Simulation summary

Compound  Space group  System  Functional  Remark  Result
SiH2I adsorbed on Si-terminated PtSi(011) (axes b < a < c) precovered with 3.8 CH2CHCH2 per nm²  -  1.58 nm² of surface per periodic cell  r2SCAN+rVV10//rev-vdW-DF2  the same calculation in rev-vdW-DF2 missed its lab check on clean surfaces  formation energy E<sub>f</sub> with respect to gaseous SiH<sub>4</sub>, HI and H<sub>2</sub> -1.37 eV; adsorption energy relative to that on the clean surface (positive = destabilized) 0.61 eV
bare Si(100), with buckled dimers (p(2×2))  -  one impact of a neutral 5 eV H atom, incident along the normal, aimed at a point 0.1 Å from the highest Si atom, on a line that passes 0.10 Å from Si at the top and 1.82 Å from Si 1.4 Å below the top, slab at 0 K, depths below the host's highest atom, negative above it  r2SCAN molecular dynamics  one trajectory, not a mean  nearest-neighbor distance of the projectile at t = 10.5 fs 2.02 angstrom; nearest-neighbor distance of the projectile at t = 12.5 fs 2.69 angstrom; nearest-neighbor distance of the projectile at t = 14.7 fs 3.38 angstrom
TaC  Fm-3m  B trapped at a vacancy of Ta  r2SCAN+rVV10 on rescaled r2SCAN geometries  not checked against measurements  log₁₀(N<sub>vac</sub>/N<sub>host</sub>) for a trapped B fraction of 0.5 at T = 100 °C -45.0; log₁₀(N<sub>vac</sub>/N<sub>host</sub>) for a trapped B fraction of 0.5 at T = 400 °C -25.2; log₁₀(N<sub>vac</sub>/N<sub>host</sub>) for a trapped B fraction of 0.5 at T = 800 °C -16.0
gaseous Zr(OEt)2⁻  -  doublet, anion of: diethoxozirconium  ωB97X-D3(BJ)  -  zero-point energy 3.782 eV
bare wurtzite ZnO(10-10)  -  ordered monolayer of the phosphonic acid C12H27O3P (R-PO(OH)2 → RPO3H* + H*, R = dodecyl, H* on a surface anion), 2.39 molecules/nm², 2 per cell  optB88-vdW on rev-vdW-DF2 geometries  not checked against measurements  reaction energy per molecule relative to the uncoated surface and gas-phase molecules (negative = favorable) -4.60 eV
atomic N on the Rh(100) surface  -  1.7 N atoms/nm², most stable site  BEEF-vdW on rescaled rev-vdW-DF2 geometries  the same calculation in rev-vdW-DF2 missed its lab check on pure metals  E<sub>ads</sub>(N) vs. NH<sub>3</sub>(g) − 3/2 H<sub>2</sub>(g) (exothermic if < 0) 0.58 eV
amorphous WO3 with 4.1 OH per nm² (a model of tungsten's native oxide)  -  reaction [C2H3O2]* + MoO2Cl2 → Cl* + [C2H3O2]MoO2Cl at a full inhibitor layer of acetic acid (bound by AcOH + OH* → C2H3O2* + H2O; 3.4 per nm²), less one molecule per cell,, 1.46 nm² cell, gas at 10 Pa  transition-state theory on HSE06-D3(BJ)//r2SCAN+rVV10  not checked against measurements; from a constrained structure, not a true saddle; one patch of a glass that a learned potential made; with estimated vibrations  log10[k(400 °C)/s⁻¹] for the adsorbed precursor state reacting -4.2
boron-doped zinc blende AlN, 12.5 at.% on the cation sublattice  -  fully relaxed Al<sub>42</sub>B<sub>6</sub>N<sub>48</sub> supercell, one special quasi-random structure  HSE06 on r2SCAN+rVV10 geometries  not checked against measurements  total energy difference with respect to the wurtzite phase 43.0 meV per formula unit
polar orthorhombic (Pca21) Hf0.5Zr0.5O2 with W on 6.25% of the cation sites and compensating vacancies on 3.12% of the cation sites  -  stress-free, one quasi-random Zr15Hf14W2O64 cell, single domain, axis 1 the long one and 3 along the polarization as counted from fluorite  DFT (PBEsol)  not checked against measurements  piezoelectric strain coefficient d<sub>33</sub> -2.6 pm/V; piezoelectric strain coefficient d<sub>31</sub> -5.0 pm/V; piezoelectric strain coefficient d<sub>32</sub> -1.9 pm/V; piezoelectric strain coefficient d<sub>15</sub> -3.9 pm/V; piezoelectric strain coefficient d<sub>24</sub> 7.6 pm/V; piezoelectric strain coefficient d33,f of a laterally clamped film, along c -4.67 pm/V
rutile-phase TiO<sub>2</sub> containing 1 Al and 1 Ta in place of Ti atoms per 8 formula units  -  lowest-energy configuration found, (110) film epitaxially strained to IrO<sub>2</sub>, space group Cm, axes of the ideal rutile cell with a ≤ b  DFT-LDA  not checked against measurements; for one orientation of the dopants; the cell is polar, so this may be a frozen ferroelectric's response; undoped rutile TiO2 comes out much too soft; includes local shifts around the defects  P<sub>ionic</sub> from formal oxidation states 28.4 μC/cm2
V<sub>5</sub>SiB<sub>2</sub>  I4/mcm, tetragonal  after r2SCAN structural relaxation  HSE06 + Boltzmann transport with a constant relaxation time  the same calculation in r2SCAN missed its lab check on Hall coefficients for a constant mean free path  ordinary low-field Hall coefficient R<sub>H</sub> for B ∥ a at 295 K (negative for electrons) 4.54 ×10⁻¹⁰ m³/C; ordinary weak-field Hall coefficient at 295 K with the field along the c axis (negative for electron-like carriers) 8.45 ×10⁻¹⁰ m³/C; 295 K ordinary Hall coeff. (low field, avg. over directions, − for electrons, + for holes) 5.85 ×10⁻¹⁰ m³/C
a-MoO<sub>3</sub> surface (4.1 OH nm⁻²) representing the native oxide of molybdenum  -  tetrakis(dimethylamido)hafnium adsorbed on a full inhibitor layer of aniline (bound by aniline + OH* → C6H6N* + H2O; 2.7 per nm²), less one molecule per cell,, 1.46 nm² slab cell, gas phase at 10 Pa  transition-state theory on HSE06-D3(BJ)//r2SCAN+rVV10  not checked against measurements; one patch of a glass that a learned potential made; with estimated vibrations  lg θ<sub>eq</sub> for molecular adsorption at 250 °C, with no reactions considered 0.0
Hf<sub>0.5</sub>Zr<sub>0.5</sub>O<sub>2</sub> in the tetragonal P42/nmc structure with Y replacing 6.25% of the cations, charge-balanced by vacancies on 1.56% of the O sites  -  in-plane lattice fixed to the polar phase's (001) plane at -3% biaxial strain, most stable orientation of this phase, one Hf<sub>15</sub>Zr<sub>15</sub>Y<sub>2</sub>O<sub>63</sub> special quasirandom structure  DFT (PBEsol)  the same calculation in r2SCAN+rVV10 missed its lab check  total energy relative to the ferroelectric orthorhombic (Pca2_1) film -11.5 meV per formula unit
pristine Ru(0001)  -  reaction HfI4 → HfI3* + I* at a full inhibitor layer of (dimethylamino)trimethylsilane (bound by SiMe3(NMe2) → SiC5H14N* + ½ H2; 1.9 per nm²), 1.57 nm² slab cell, gas phase at 10 Pa  transition-state theory on r2SCAN+rVV10  not checked against measurements; from a constrained structure, not a true saddle; the inhibitors move aside, over an unknown barrier; the top may be a constrained point on the way into the layer; with estimated vibrations  log10 of the reaction probability at 250 °C -0.7
cleavage of the GaCl–NH<sub>3</sub> bond in gas-phase GaCl(NH<sub>3</sub>)  -  -  ωB97M-V//ωB97X-D3(BJ)  not checked against measurements  bond dissociation energy (BDE) at 0 K 0.38 eV
Cu  Fm-3m  Ta-H pair (Ta on Cu's site and interstitial H), 108-site supercell, 1.91 Å apart, sharing 3 host neighbours, H beside 3 Cu  DFT (r2SCAN)  -  shortest H-Cu interatomic distance 1.64 angstrom
monoclinic HfO<sub>2</sub>(-111) hydroxylated to 2.3 bridged and 2.3 terminal OH groups/nm²  -  C atom (in C5H5Ru; bonded to H, 2 C and Ru; one of 5 alike) of the adsorbed product of the step O-H* + RuCp2 → O-Ru(C5H5)* + CpH, surface coverage 0.76 nm⁻²  HSE06 ΔSCF on r2SCAN+rVV10 geometries  not checked against measurements; the product may have lower forms  core-level C 1s binding-energy shift (relative to C bonded to H, 2 C and Ru in gaseous RuCp2) -0.06 eV
gas-phase dissociation As2 → As + As  -  parent molecule: diarsenic  B2GP-PLYP-D3(BJ)//ωB97X-D3(BJ)  not checked against measurements  bond dissociation energy (BDE) at 0 K 3.86 eV
Si on B's site in free-standing monolayer h-BN  -  -  hybrid DFT (HSE06)  such sites, shapes and spins missed their lab check  total spin moment, charge state +1 0.0 μ_B; d<sub>NN</sub>(Si–N), q = +1 1.62 angstrom; Bader net charge on silicon in charge state +1 3.10 e; total spin moment, charge state 0 1 μ_B; d<sub>NN</sub>(Si–N), q = 0 1.70 angstrom; Bader net charge on silicon in charge state 0 2.38 e
atomic S adsorbed on bare cubic TaN(100), distorted  -  coverage 0.65 per nm²  vdW-DF2  the same calculation in r2SCAN+rVV10 missed its lab check; the clean slab has a lower form in this method; the thin slab distorts; the surface is metastable, as it has a lower form  adsorption energy (negative if bound) -4.78 eV
single F-for-O substitution in an amorphous oxide with cation composition In:Ga:Zn = 1:1:4  -  O site with Ga–O = 1.84 Å, Zn–O = 1.92 Å and In–O = 2.17 Å before defect formation  HSE06 (relaxed in HSE06)  a learned potential made the glass; not checked against measurements; one site in one model  E<sub>c</sub> − ε(-/+) -0.59 eV
unimolecular decomposition of SnF<sub>3</sub>I(g) to SnF<sub>2</sub>I(g) and F(g)  -  -  r2SCAN-D4//ωB97X-D3(BJ)  not checked against measurements  bond dissociation energy (BDE) at 0 K 4.45 eV
GaP  -  point defect Zn<sub>Ga</sub>, charge state -1, free-carrier scattering neglected, defect concentration 1 × 10²⁰ cm⁻³, T = 300 K, RTA  HSE06 (partly with r2SCAN force constants) + T-matrix and Boltzmann transport  the same calculation in r2SCAN missed its lab check on dopants that give free carriers; the defect's scattering is probably a little low  frequency below which phonons carry 50% of the heat 2.0 THz; phonon MFP at 50% thermal conductivity accumulation 860 nm
SiH3(NMe2) adsorbed on fluorinated rutile TiO2(110), with 5.2 terminal F and 5.2 bridging F per nm²  -  undissociated, 0.87 molecules/nm²  r2SCAN+rVV10  the gap nearly closes, so it's sensitive to the cell and method; the surface is metastable, as it has a lower form; at best metastable, as a reacted form is lower in r2SCAN+rVV10  shortest nonbonded Si···F distance between adsorbate Si and surface F 3.04 angstrom; largest Si-N bond length change, adsorbed minus free molecule 0.033 angstrom; largest Si-H bond length change, adsorbed minus free molecule -0.018 angstrom